Computed values

* NaMg2AlS4 (space group I-42m), (100) surface, 15.0 Å film: r²SCAN IP 6.25 eV
* KNaCu2Te2 (space group P-3m1): r²SCAN a 4.415 Å, lattice constant c 9.295 Å, theoretical density 4.704 g/cm3, mean nearest-neighbor separation 2.842 Å, shortest nearest-neighbor distance 2.550 Å